Computed values

Task: estimate the PBEsol+DMFT at 600 K, paramagnetic result for serrabrancaite (MnPO₄·H₂O).
Answer: largest DMFT instantaneous local moment m_inst along the spin quantisation axis 4.00 μB, maximum persistent local magnetic moment along one axis in the paramagnetic state (DMFT) 3.9 μB and DMFT band gap in the paramagnetic phase 2.7 eV

Q: What does PBEsol+DMFT at 600 K, paramagnetic give for FeTi₂VO₇ [P2₁/c]?
A: The largest DMFT instantaneous local moment m_inst along the spin quantisation axis is 4.74 μB, the maximum persistent local magnetic moment along one axis in the paramagnetic state (DMFT) is 4.7 μB and the DMFT band gap in the paramagnetic phase is 0.8 eV.